First-principles data

crystal & symmetry & system & method & remark & surface energy [J/m2] \\
\hline
Na2S3Sn2(312) surface & I2_13, no. 199 & - & r²SCAN+rVV10 & - & 0.47 \\
ordered CdSb0.5As1.5(021) surface & C2, no. 5 & - & r²SCAN+rVV10 & may be polar & 0.62 \\
AlGaI3Tl(10-2) surface & P2_1/m, no. 11 & - & r²SCAN+rVV10 & perhaps lowered by a distortion & 0.28 \\
LuNi7O12 & Im-3 & (211) surface & r2SCAN & - & 1.54 \\
BiLiS2(001) surface & Pnma, no. 62 & - & r2SCAN & - & 0.25 \\
B2 W0.5Mo0.5(221) surface & - & - & r2SCAN & - & 3.57 \\
SbAsTe3 & Pnma & (001) surface & r²SCAN+rVV10 & - & 0.19 \\
PtRu(102) surface & P4/nmm, no. 129 & - & r2SCAN & - & 2.22 \\
IrO2(110) surface & P4_2/mnm, no. 136 & - & r2SCAN & - & 1.78 \\
PdGa2 & Fm-3m & (110) surface & r2SCAN & - & 1.06 \\
Be4HgTe5(211) surface & I-4, no. 82 & - & r2SCAN & may be polar & 0.50 \\
K2O7V2Zn(001) surface & P4_2/mnm, no. 136 & - & r²SCAN+rVV10 & - & 0.50 \\
Cs2SSe2(111) surface & Pmc2_1, no. 26 & - & r2SCAN & - & 0.17 \\
GePdSiY(001) surface & Cmcm, no. 63 & - & r²SCAN+rVV10 & - & 1.33 \\
In4LiP3STe(011) surface & Imm2, no. 44 & - & r²SCAN+rVV10 & - & 0.71 \\
F2Mn2OSe2Sr2(102) surface & I4/mmm, no. 139 & - & r2SCAN & - & 0.72 \\
LiBiTe2 & Fdd2 & (100) surface & r²SCAN+rVV10 & - & 0.35 \\
Rb5Ge2H4 & P-1 & (001) surface & r2SCAN & - & 0.09 \\
Cu2ZnGeTe4 & I-42m & (111) surface & r2SCAN & - & 0.41 \\
N2OSrW(012) surface & Pna2_1, no. 33 & - & r2SCAN & may be polar & 2.05 \\
AlCr4NaO8(210) surface & F-43m, no. 216 & - & r²SCAN+U & may be polar & 1.46 \\
CaCuP3(001) surface & P2_12_12_1, no. 19 & - & r2SCAN & - & 0.66 \\
N3Sc3Zr(101) surface & Cm, no. 8 & - & r2SCAN & - & 1.49 \\
GeO2(101) surface & I4_1/amd, no. 141 & - & PBEsol & - & 0.84 \\